Computed values

At the r2SCAN level, rhombohedral ZnNi2SbO6 [R3] shows a net spin moment of 0.00 μB per atom.
According to r2SCAN+rVV10, Y2GaSi [P21/m] (remark: the magnetic order is undecided) has a net spin moment of 0.00 μB per atom.
According to r2SCAN, microcline (KAlSi3O8) has a net spin moment of 0.00 μB per atom.
At the r2SCAN+rVV10 level, monoclinic Cu5Sn2Te7 [C2] shows a net spin moment of 0.00 μB per atom.
According to r2SCAN, triclinic NaNi3O4 [P-1] (remark: the magnetic order is undecided) has a net spin moment of 0.12 μB per atom.
According to r2SCAN+rVV10, tetragonal SrAc2Bi9 [P4/mmm] has a net spin moment of 0.00 μB per atom.
According to B3LYP, rhombohedral Cu8BeAl7O16 [R-3m] (remark: the magnetic order is undecided) has a net spin moment of 0.03 μB per atom.
At the r2SCAN+rVV10 level, FeNb3Se10 [Pm] shows a net spin moment of 0.00 μB per atom.
At the r2SCAN level, alpha-AlO(OH) shows a net spin moment of 0.00 μB per atom.
At the r2SCAN level, Mg3Ga3N5 [P-1] shows a net spin moment of 0.00 μB per atom.
At the r2SCAN+rVV10 level, tetragonal HgCd4S5 [I-4] shows a net spin moment of 0.00 μB per atom.
At the r2SCAN+rVV10 level, tetragonal Nd2CoSb4 [P-4m2] (remark: 4f moments left out) shows a net spin moment of 0.00 μB per atom.